Calculated properties

formula & case & theory & remark & result \\
\hline
amorphous InGaZnO4 with 6.9 OH per nm² & N atom (in C4H13HfN2O; bonded to 2 C and Hf, and to Ga of the surface) of the adsorbed product of the step O-Hf(NMe2)3* + H2O → O-Hf(NMe2)2(OH)* + HNMe2 (earlier: Hf(NMe2)4 binds at O-H and loses NMe2 as HNMe2), coverage 0.86 per nm² & r2SCAN+rVV10 & one small patch, and a learned potential made the glass; the surface is metastable, as it has a lower form; the product may have lower forms & d_N-C 1.47 Å; d_N-Hf 2.26 Å; r(N_ads–Ga_surf) 1.98 Å; height along the surface normal, measured from the adsorbate-free slab's topmost heavy atom 0.8 Å \\
thermal ALD of nickel on Ni(111) from (η5-cyclopentadienyl)nitrosylnickel, then CH$_{3}$CH$_{2}$I, then H$_{2}$ & doses: 10 Pa for 2 s then 100 Pa for 10 s then 100 Pa for 10 s, with 5 s purges & a mean-field microkinetic model on RPBE//rev-vdW-DF2 (worse than guessing on published processes) & this model missed its lab check; the model has no sink for the precursor's carbon, so any that stays limits growth; no sign that the precursor is stable & T$_{max}$ of the ALD window (temperature scan from 50 to 400 °C) 400 °C \\
O_i near the Al$_{2}$O$_{3}$/GaN(0001) interface & at 2.9 Å from interface 2 into amorphous Al$_{2}$O$_{3}$ (GaN (000-1), N face, against Al$_{2}$O$_{3}$), q = 0: bonded to 2 Al + 1 O, q = -2: bonded to 4 Al & HISS & one site in one model; its depth differs with its charge; the same calculation in HSE06 missed its lab check & thermodynamic charge transition level ε(0/-2) referenced to the GaN valence band maximum 1.38 eV \\
HCOOH* → COOH* + H* on Mo(110) precovered with 1.7 (CH$_{3}$)$_{3}$CN/nm² & slab area 1.75 × 10⁻¹⁴ cm² per cell & harmonic transition-state theory on optB88-vdW//rev-vdW-DF2 & the same calculation in rev-vdW-DF2 missed its lab check on clean surfaces' barriers & 200 °C forward rate constant, log10(k/s⁻¹) 10.2; 300 °C forward rate constant, log10(k/s⁻¹) 10.8; 400 °C forward rate constant, log10(k/s⁻¹) 11.2; log₁₀(k_−1/s⁻¹), reverse step, per site with θ = 1 for each reacting adsorbate, T = 300 °C 5.1 \\
pristine (10-10) face of AlN & ordered monolayer of the carboxylic acid C12H24O2 (R-COOH → RCOO* + H*, R = undecyl, H* on a surface anion), surface density 4.32 molecules per nm², 2 in each cell & r2SCAN+rVV10 on rev-vdW-DF2 geometries & this kind of calculation missed its lab check; such changes were mostly too negative & change in work function after coating, taken as the vacuum-level step with band bending neglected -0.55 eV \\
planar-constrained hexagonal h-AlN doped with Hf on 6.25% of cation sites and charge-balanced by 2.08% cation vacancies & in-plane cell vectors of the wurtzite phase's (0001) plane scaled by 0% biaxial strain, one special quasi-random Al$_{44}$Hf$_{3}$N$_{48}$ cell & DFT (LDA) & not checked against measurements & relative energy with respect to the wurtzite film 323.2 meV per formula unit \\
gas-phase abstraction Co(Me-amd)2 + CH3 → Co(CH3NC(CH3)NCH2)(Me-amd) + CH4 & Me-amd: N,N'-dimethylacetamidinate & ωB97X-D3(BJ) & spin-contaminated & q_Co (Hirshfeld, product 1) 0.28 e \\
a-HfO$_{2}$ surface, F surface density 6.7 nm⁻² & ligand transfer F* + Sn(acac)2 → acac* + SnF(acac), which hands acac to a top Hf atom (originally bonded to 5 F and 1 O), periodic surface cell, 1.19 nm² in area & r2SCAN+rVV10 & not checked against measurements; one patch of a glass that a learned potential made; the surface is metastable, as it has a lower form & pre-reaction adsorption energy, negative for a bound state -1.65 eV; E$_{rxn}$, isolated reactants to isolated products -0.67 eV; final-state energy before desorption, relative to the separated reactants -1.39 eV; product desorption energy 0.73 eV \\
CH$_{3}$CH$_{2}$I(a) → CH$_{2}$CH$_{2}$I(a) + H(a) on the Ru(0001) surface with a preadsorbed iodine density of 4.9 atoms/nm² & slab area 1.02 × 10⁻¹⁴ cm² per cell & RPBE//rev-vdW-DF2 & the clean surface's value is doubtful & change in transition-state energy from the clean surface, with both energies relative to the gas 2.33 eV \\
interface-near V_Si beneath pseudomorphically strained Ge on Si(001) & 7.5 Å into the Si from interface 1, at a site bonded to 4 Si, Fermi level at the VBM of Ge, against Si & DFT-HSE06 & one site in one model; not checked against measurements & ΔH$_{f}$ (q = 0) 4.15 eV; ΔH$_{f}$ (q = -1) 3.93 eV; ΔH$_{f}$ (q = -2) 3.83 eV \\
Hf atom migration along the coincidence-matched Cu(111)/TiN(111) heterointerface with N-terminated TiN & lattices matched 4:3 by surface cells, in-plane rotation 30°, TiN lattice strained to fit by -2.4% and -2.4% & DFT-PBEsol & the same calculation in r2SCAN missed its lab check; an idealized interface & activation energy Q for diffusion parallel to [-101], incl. any defect formation 3.97 eV; activation energy Q for diffusion parallel to [1-21], incl. any defect formation 3.97 eV \\
TiI4 + 4/3 (CH3)2NNH2 → TiN + 4/3 CH3NCH2 + 1/6 N2 + 4 HI, with TiN solid and all other species gaseous & - & RPBE//rev-vdW-DF2 & this method missed its lab check, putting depositions too far uphill & electronic contribution to the reaction energy 1.61 eV; reaction free energy ΔG(T = 200 °C, p$_{i}$ = 1 bar for each gas) -1.08 eV; reaction free energy ΔG(T = 300 °C, p$_{i}$ = 1 bar for each gas) -1.50 eV; reaction free energy ΔG(T = 400 °C, p$_{i}$ = 1 bar for each gas) -1.94 eV \\